First-principles data

* the reaction CF2C(O)CC(CF3)O* → CF3C(O)CCO* + CF2* on Ir(211): harmonic transition-state theory on RPBE//rev-vdW-DF2 log10 kf(200 °C) in s⁻¹ 8.6, log10 kf(300 °C) in s⁻¹ 9.5, log10 kf(400 °C) in s⁻¹ 10.2, lg(k_rev/s⁻¹) at 300 °C, site-normalised, unit coverages 4.7
* cyclo[C(C(C)(CH3))CCC(CH)CHCH]* → cyclo[C(C(C)(CH3))CCC(C)CHCH]* + H* on Ru(0001): harmonic transition-state theory on r2SCAN+rVV10//rev-vdW-DF2 (remark: the same calculation in rev-vdW-DF2 missed its lab check on barriers) log10 kf(200 °C) in s⁻¹ 8.8, log10 kf(300 °C) in s⁻¹ 9.7, log10 kf(400 °C) in s⁻¹ 10.2, lg(k_rev/s⁻¹) at 300 °C, site-normalised, unit coverages 7.6
* dissociation step *CH3C(O)2CC(C)O → *CH3C(O)O + *CC(C)O on the (110) facet of Mo: harmonic transition-state theory on optB88-vdW//rev-vdW-DF2 (remark: the same calculation in rev-vdW-DF2 missed its lab check on barriers) log10 kf(200 °C) in s⁻¹ 7.2, log10 kf(300 °C) in s⁻¹ 8.3, log10 kf(400 °C) in s⁻¹ 9.0, lg(k_rev/s⁻¹) at 300 °C, site-normalised, unit coverages 7.0
* elementary step *SiClF3 → *SiF3 + *Cl on the Si/Ti-terminated (131) facet of TiSi2 (C54 structure, a < b < c): harmonic transition-state theory on optB88-vdW//rev-vdW-DF2 (remark: the same calculation in rev-vdW-DF2 missed its lab check on barriers) log10 kf(200 °C) in s⁻¹ 11.1, log10 kf(300 °C) in s⁻¹ 11.3, log10 kf(400 °C) in s⁻¹ 11.5, lg(k_rev/s⁻¹) at 300 °C, site-normalised, unit coverages -4.7, log10 of the probability of reaction per surface impingement from the gas at 300 °C -0.1
* the reaction Me-amd* → CH3CNCH3* + CH3N* on Si-terminated IrSi(011) (axes b < a < c), Me-amd: N,N'-dimethylacetamidinate: harmonic transition-state theory on RPBE//rev-vdW-DF2 log10 kf(200 °C) in s⁻¹ -0.7, log10 kf(300 °C) in s⁻¹ 1.6, log10 kf(400 °C) in s⁻¹ 3.3, lg(k_rev/s⁻¹) at 300 °C, site-normalised, unit coverages 8.6
* reaction Ir(CH3CH(CH2)CH3)F5* → Ir(CH3C(CH2)CH3)F5* + H* on Al/Ir-terminated IrAl(110): harmonic transition-state theory on r2SCAN+rVV10//rev-vdW-DF2 (remark: the same calculation in rev-vdW-DF2 missed its lab check on barriers; a bond is so stretched that an adsorbate may be little more than its pieces) log10 kf(200 °C) in s⁻¹ 6.8, log10 kf(300 °C) in s⁻¹ 7.9, log10 kf(400 °C) in s⁻¹ 8.7
* the reaction WOBr2* → WBr2* + O* on W(110): harmonic transition-state theory on optB88-vdW//rev-vdW-DF2 (remark: the same calculation in rev-vdW-DF2 missed its lab check on barriers) log10 kf(200 °C) in s⁻¹ 9.0, log10 kf(300 °C) in s⁻¹ 9.5, log10 kf(400 °C) in s⁻¹ 10.0, lg(k_rev/s⁻¹) at 300 °C, site-normalised, unit coverages 1.6
* cleavage of iodine from surface-bound MoOI4, with MoOI3 and I both staying adsorbed, on Mo3Si(110) terminated by silicon: harmonic transition-state theory on optB88-vdW//rev-vdW-DF2 (remark: the same calculation in rev-vdW-DF2 missed its lab check on barriers) log10 kf(200 °C) in s⁻¹ 11.2, log10 kf(300 °C) in s⁻¹ 11.4, log10 kf(400 °C) in s⁻¹ 11.5, lg(k_rev/s⁻¹) at 300 °C, site-normalised, unit coverages 1.6, log10 of the probability of reaction per surface impingement from the gas at 300 °C 0.0